Task: estimate the r2SCAN+D4 result for ordered Cd0.8Zn0.2Te(100) surface in #82 (15.2 Å film).
Answer: valence band maximum below the vacuum level 5.35 eV

Task: estimate the GGA-PBEsol result for Cl3Li2Tl(010) surface in #71 (10.2 Å film).
Answer: valence band maximum below the vacuum level 6.52 eV